First-principles data

With HISS, we obtain for the (0 1 0) surface plane of bowieite (Rh2S3) (6.0 Å thick layer) an EA of 5.43 eV.
Calculations on the (110) surface of SnSiGe2 (Imm2) (7.8 Å film, hydrogen-capped) with vdW-DF yield an EA of 3.28 eV.
Calculations on a (010) film of Ge9C (ca. 8 Å thick, outermost germanium exchanged for tin) with r2SCAN (remark: doubtful: this method may have relaxed the cell to another structure than the given one) yield an EA of 4.42 eV.
Calculations on the (11-20) surface plane of AlCdAsSe (R3m, no. 160) (4.1 Å thick layer) with r2SCAN yield an EA of 3.40 eV.
With r2SCAN, we obtain for the (100) surface of InAl2P2As (I-4m2) (4.0 Å film) an EA of 3.44 eV.
With BEEF-vdW, we obtain for the (11-20) surface of MgCd4Se2Te3 (R3m) (4.5 Å film) an EA of 3.84 eV.
Calculations on a sheet of InSiTe3 with HSEsol yield an EA of 4.32 eV.
With PBEsol, we obtain for the (0 0 1) surface plane of ZnSrCl4 (I4_1/a, no. 88) (10.7 Å thick layer) an EA of 3.07 eV.